DFT results

Q: What does r2SCAN+rVV10 give for (AsI3)(PI3) [R3]?
A: The mean atomic volume is 39.9 Å³ per atom.

Task: estimate the r2SCAN meta-GGA result for Br1 H2 Li1 Sr1 [P4/nmm].
Answer: mean atomic volume 19.1 Å³ per atom

Q: What does r2SCAN+rVV10 give for Br1 Hg2 In1 Se3 [P1]?
A: The mean atomic volume is 29.4 Å³ per atom.

Q: What does r2SCAN+rVV10 give for Ca1 Lu2 Se4 [P2/m]?
A: The mean atomic volume is 26.7 Å³ per atom.

Task: estimate the r2SCAN+rVV10 result for Ag1 Au1 Br4 [Ibam].
Answer: mean atomic volume 29.7 Å³ per atom

Q: What does r2SCAN meta-GGA give for Ba3 Ra1 [Pm-3m]?
A: The mean atomic volume is 68.8 Å³ per atom.

Task: estimate the r2SCAN meta-GGA result for Pb2HoSbO6 [R-3] (no spin).
Answer: mean atomic volume 14.3 Å³ per atom

Q: What does r2SCAN meta-GGA give for Br2 O1 Th1 [P21/m]?
A: The mean atomic volume is 27.5 Å³ per atom.

Q: What does HSE06 hybrid DFT give for Ba3Sc2O5Te [P4/mmm]?
A: The mean atomic volume is 18.9 Å³ per atom.

Q: What does r2SCAN meta-GGA give for In4 Rb1 [I4/mmm]?
A: The mean atomic volume is 31.1 Å³ per atom.

Q: What does HSE06 hybrid DFT give for La2 Li1 O6 Ta1 [R-3]?
A: The mean atomic volume is 12.7 Å³ per atom.

Task: estimate the r2SCAN meta-GGA result for Bi1 Nd1 O4 [C2/c].
Answer: mean atomic volume 14.2 Å³ per atom